Compound, Symmetry, Method, Remark, Mixing enthalpy with respect to P1 HfZr2S2Te3Se and P1 HfSn2S2Te3Se [meV/atom]
HfZrSnS2Te3Se, Cm, GGA-PBEsol, doubtful: it includes the strain energy of another functional's geometry, -9.302